First-principles data

We ran r²SCAN on HfZrCN (Pmn21) (on the lattice of HfMoCN) and found that its mean distance to the nearest neighbour is 2.248 Å and its mean distance from the Zr site to its 6 nearest neighbours is 2.266 Å.
When ilmenite-type LiNbO3 (R-3) (+2% biaxial strain in the (11-20) plane, other dimensions held) is calculated with HSE, the mean distance to the nearest neighbour is 1.937 Å, the shortest distance from O to its first shell of neighbours is 1.875 Å and the longest distance from O to its first shell of neighbours is 2.333 Å.
We ran r²SCAN on Ni2AuIn (P4/mmm) (on the lattice of Pd2AuIn) and found that its mean distance to the nearest neighbour is 2.836 Å and its mean distance from the Ni site to its 12 nearest neighbours is 2.867 Å.
When YRu2GeSi (I4mm) (+3% biaxial strain in the (001) plane, other dimensions held) is calculated with r²SCAN, the mean distance to the nearest neighbour is 2.568 Å, the shortest distance from Si to its first shell of neighbours is 2.388 Å and the longest distance from Si to its first shell of neighbours is 2.636 Å.
We ran r²SCAN on ZrNbMo4 (P-3m1) (on the lattice of WNbMo4) and found that its mean distance to the nearest neighbour is 2.724 Å and its mean distance from the Zr site to its 8 nearest neighbours is 2.761 Å.
When Cd2Sn2S3Te (Amm2) (on the lattice of Pb2Sn2S3Te) is calculated with rVV10, the mean distance to the nearest neighbour is 2.717 Å and the mean distance from the Cd site to its 5 nearest neighbours is 2.999 Å.
When MgCd5Te6 (C222) (+1.5% shear strain between [010] and [001]) is calculated with HSE, the mean distance to the nearest neighbour is 2.822 Å, the shortest distance from Cd to its first shell of neighbours is 2.837 Å and the longest distance from Cd to its first shell of neighbours is 2.846 Å.
When V3S4Se2 (P3m1) (on the lattice of Sn3S4Se2) is calculated with r2SCAN+D3(BJ), the mean distance to the nearest neighbour is 2.469 Å and the mean distance from the V site to its 6 nearest neighbours is 2.495 Å.